Calculated properties

Q: What does DFT-PBEsol give for Sc2AlGaO6 (Cm)?
A: The average distance from Al to its 4 nearest neighbors is 1.800 Å and the average distance from Ga to its 4 nearest neighbors is 1.845 Å.

Q: What does DFT-PBEsol give for InAlO$_3$ (indium aluminum oxide) (Cm, no. 8)?
A: The average distance from Al to its 4 nearest neighbors is 1.871 Å.

Q: What does DFT-PBE give for GaScAl2B2N6 (Cm)?
A: The average distance from Al to its 4 nearest neighbors is 1.873 Å and the average distance from Sc to its 4 nearest neighbors is 2.125 Å.

Task: estimate the DFT-PBE result for Ga$_2$AlInO$_6$ (gallium aluminum indium oxide) (Cm, no. 8).
Answer: average distance from Al to its 4 nearest neighbors 1.808 Å and average distance from In to its 4 nearest neighbors 2.151 Å